According to HSE06, orthorhombic NiNbZrSi$_3$ [Amm2, No. 38] (remark: without LO-TO splitting) has a highest Γ-point phonon frequency of 387 cm^-1.

According to optB88-vdW, CrB-type niobium monoboride [Cmcm, No. 63] (remark: without LO-TO splitting) has a highest Γ-point phonon frequency of 576 cm^-1.

According to HSE06, TiRu2Ge [Fm-3m] (+5.4% shear strain between [110] and [001]) (remark: without LO-TO splitting) has a highest Γ-point phonon frequency of 282 cm^-1.

According to r2SCAN+D3(BJ), Zr3S2Se4 [P3m1] (remark: without LO-TO splitting) has a highest Γ-point phonon frequency of 324 cm^-1.

According to r2SCAN, rhombohedral AgRb$_4$H$_5$ [R$\bar{3}$m, No. 166] (remark: without LO-TO splitting) has a highest Γ-point phonon frequency of 845 cm^-1.

According to PBEsol, rhombohedral Zn$_4$MgSe$_2$Te$_3$ [R3m, No. 160] (uniaxially strained by +2% along [1$\bar{1}$00], zero transverse strain) (remark: without LO-TO splitting) has a highest Γ-point phonon frequency of 293 cm^-1.

At the HSE06 level, YAu2Ge2 [I4/mmm] (on the lattice of YPd2Ge2) (remark: without LO-TO splitting) shows a highest Γ-point phonon frequency of 345 cm^-1.

At the PET-OMat-S (machine-learned potential) level, tetragonal Ni$_2$PtGe$_3$ [P4/mmm, No. 123] (remark: without LO-TO splitting) shows a highest Γ-point phonon frequency of 184 cm^-1.

According to r2SCAN, rhombohedral BiNaTe$_2$ [R3m, No. 160] (remark: without LO-TO splitting) has a highest Γ-point phonon frequency of 144 cm^-1.

At the MACE-MPA-0 (machine-learned potential) level, hexagonal AlAu [P6/mmm, No. 191] (remark: without LO-TO splitting) shows a highest Γ-point phonon frequency of 313 cm^-1.

At the PBEsol level, trigonal ZrMg$_2$N$_2$ [P$\bar{3}$m1, No. 164] (uniaxial strain ∥ [0001]: -3%) (remark: without LO-TO splitting) shows a highest Γ-point phonon frequency of 485 cm^-1.

At the BEEF-vdW level, tetragonal beryllium acetylide [P4$_2$/mnm, No. 136] (remark: without LO-TO splitting) shows a highest Γ-point phonon frequency of 1942 cm^-1.

At the PBEsol level, Ga2AlP3 [Cmc21] (remark: without LO-TO splitting) shows a highest Γ-point phonon frequency of 432 cm^-1.

At the PBEsol level, RbBa2TaO5 [Immm] (+0.8% biaxial strain in the (010) plane) (remark: without LO-TO splitting) shows a highest Γ-point phonon frequency of 667 cm^-1.

At the PET-OMat-S (machine-learned potential) level, tetragonal CoMoTa$_2$ [P4/mmm, No. 123] (remark: without LO-TO splitting) shows a highest Γ-point phonon frequency of 244 cm^-1.

According to rVV10, monoclinic ZnMg$_2$I$_6$ [C2/m, No. 12] (remark: without LO-TO splitting) has a highest Γ-point phonon frequency of 236 cm^-1.